Computed values

Calculations on a surface N atom (bonded to 3 H and Ga; donating an H bond to Br, donating an H bond to N; 0.1 Å above the adsorbate-free surface's top heavy atom) beside reacted HBr (split into Br (with no bond to the surface) and H (on N)) on GaN(10-10), with one NH2 on each top Ga and one H on each top N (coverage 1.01 per nm²) with r²SCAN+rVV10 (remark: other products may be lower) yield a minimum bond distance r_min(N–H) of 1.02 Å, a max. N-H bond distance of 1.05 Å, a bonded N–Ga distance of 1.98 Å, a H···N distance as donor D in D–H···N of 1.87 Å and a H···Br distance as donor D in D–H···Br of 2.24 Å.
Calculations on an O vacancy near the interface of a ZrO2 and SiO2 bilayer on Si(001), ZrO2 outermost (2.3 Å into amorphous SiO2 from interface 3 (second SiO2/ZrO2 interface), site bonded to 2 Si) with DFT-HSE06 (remark: one site in one model; a metastable level; includes a wider rearrangement of the stack; not converged with the cell's size; this method missed its lab check) yield an energy of the +2/+1 charge transition level above the valence-band maximum of silicon of 1.00 eV, an E_C − E_t (+2/+1, Si) of 0.12 eV, an ε(+2/+1) − E_VBM, a-ZrO2 of 4.30 eV, an energy from the +2/+1 transition level up to the amorphous ZrO2 CBM of 0.76 eV, an ε(+2/+1) − E_VBM, a-SiO2 of 4.82 eV and an energy from the +2/+1 transition level up to the amorphous SiO2 CBM of 2.65 eV.
With DFT-HSE06, we obtain for Mo on C's site in C (Fd-3m) (charge 0, spin 1, about Td symmetry, nucleus: C with 4 C at 1.52 to 1.54 Å, 5.07 Å from the atom with the most spin, mean of 12 alike) an isotropic ¹³C hyperfine coupling constant of 0.81 MHz, a ¹³C anisotropic hyperfine parameter b (A∥ = a + 2b) of 0.14 MHz and a Voronoi atomic spin population ρ of 0.001 electrons.
Calculations on an N atom (in a molecule with no bond to the surface; bonded to 2 C and Si; accepting an H bond from O; one of 2 alike) of intact adsorbed SiH2(NMe2)2 on α-cristobalite SiO2(101) with 4.9 single silanols per nm² (coverage 0.61 per nm²) with r²SCAN on r²SCAN+rVV10 geometries yield a ground-state Bader charge of N of -1.55 e, a Bader charge on N in the core-hole state, including the charge of the hole of -1.35 e and an increase in the adsorbate's Bader electron population with the core hole (an overestimate of the charge transfer) of 0.10.
Calculations on a Ge dangling bond (backed by two Si and one Ge) with B in place of the Ge near the interface of SiO2 on relaxed Si0.25Ge0.75(001) (1.4 Å from interface 1 on the Si0.25Ge0.75 side) with HISS (remark: one site in one model; not checked against measurements) yield a passivation reaction energy (negative if exothermic) exchanging atoms with α-rhombohedral B and Ge (Fermi level at mid-gap of Si0.25Ge0.75) of 0.65 eV.
With DFT-HSE06, we obtain for an O vacancy capturing one H in amorphous Ga-Zn-O (Ga:Zn = 5:1) (remark: a learned potential made the glass; not checked against measurements; leaves out levels buried in the valence band) a site-to-site standard deviation of the filled Kohn-Sham defect level, q = -1 of 0.24 eV.
Calculations on V(Si)-B(C) in 4H-CSi (on the hexagonal C and hexagonal Si sites, net moment 0 μB at charge +1 and 1 μB at charge 0) with DD-r²SCAN (remark: one charge is never the lowest (negative U); the same atoms are lower as another defect; the spin is unsure; it has rearranged away from the named sites; the carrier changes its orbital on the way; from an extrapolated curve; such barriers missed their lab check, and real ones can be far lower) yield a classical electron-capture energy barrier from the crossing of the configuration-coordinate curves, initial charge +1 of 0.16 eV.
With r²SCAN ΔSCF on HSE06 geometries, we obtain for a Hf atom (bonded to 5 O at 1.98 to 2.11 Å; 3.2 Å from the defect's centre; 1.0 Å into the amorphous HfO2 from the interface) at an O vacancy with added 2 H (charge +2; 1.4 Å into the amorphous InGaZn4O7 from the interface) in a stack of all-amorphous HfO2-on-InGaZn4O7 stack (remark: atoms' shifts narrowly missed their lab check; one small model of the interface; includes a wider rearrangement of the stack; atoms move off their sites; the frozen core made Hf's shifts 21% too large in test molecules) a ΔBE (Hf 4f, same atom, with defect minus without) of 0.04 eV.
With optB88-vdW//rev-vdW-DF2, we obtain for Ru(acac)2(CO)2* → Ru(CH3C(O)CHC(CH2)O)(acac)(CO)2* + H* on Ru(0001)/NH (5.7 NH per nm²) (1.59 nm² cell, acac: acetylacetonate) (remark: the same calculation in rev-vdW-DF2 missed its lab check on clean surfaces' barriers; any barrier to entering the layer is left out) a transition-state energy referenced to the vapor-phase reactant of -2.03 eV.
With DFT-HSE06, we obtain for B on N's site next to B on N's site in h-BN (P63/mmc) (at the measured lattice, charge -1, spin 1/2, about Cs symmetry, nucleus: B with 1 N at 1.38 Å and 2 B at 1.56 Å, 1.56 Å from the atom with the most spin) (remark: in a test radical the isotropic part was over 25% off the all-electron value) a smallest-magnitude principal value of the ¹¹B hyperfine tensor of -0.35 MHz, a middle ¹¹B hyperfine tensor eigenvalue (ordered by magnitude) of -15.3 MHz, a ¹¹B hyperfine tensor eigenvalue of largest magnitude of -24.9 MHz and a core-polarization correction to the ¹¹B Fermi-contact hyperfine coupling of -3.44 MHz.
With DFT-PBEsol, we obtain for TiO2 in the rutile structure with Ti partially replaced by Mg and Sb (1 and 2, respectively, in 16 formula units) (lowest-energy ordering found, stress-free lattice, symmetry P1, ideal rutile axes chosen so that a ≤ b, single domain, mechanically clamped response at 0 K) (remark: the same calculation in r2SCAN+rVV10 missed its lab check; the rutile cell can't hold a distortion that may lower it; a very soft mode makes the permittivity uncertain along one axis; functionals disagree on whether it's polar; the cell is polar, so this may be a frozen ferroelectric's response; undoped rutile TiO2 comes out much too soft) a lowest principal static k-value of 102, a second-largest eigenvalue of the total (electronic + ionic) dielectric tensor of 111 and a largest principal static dielectric constant of 610.
With optB88-vdW//rev-vdW-DF2, we obtain for HCN* → CN* + H* on the Al-terminated Ni2Al3(10-11) surface (remark: not checked against measurements) a ΔE_rxn (species adsorbed separately) of 0.44 eV.